First-principles data

Task: estimate the r2SCAN with a full core hole result for an O atom (of a hydroxyl; neighbours In at 2.22 Å (which has 6 O), In at 2.26 Å (6 O), In at 2.60 Å (7 O); H at 0.975 Å; 0.97 Å from the defect) at interstitial H (charge +1; as a hydroxyl; nearest metals In at 2.6 Å, In at 2.7 Å, In at 2.8 Å, Ga at 2.9 Å and In at 3.5 Å) in amorphous In-Ga-O with In:Ga = 3:1 (smeared by 1 eV, energy axis anchored to the peak position measured for ZnO) (remark: not checked against measurements; a learned potential made the glass).
Answer: O K-edge XANES peak height (absolute cross section, peak 1 of 2) 1.28 Mb and X-ray absorption cross-section σ at the 2nd of 2 O K-edge peaks 1.02 Mb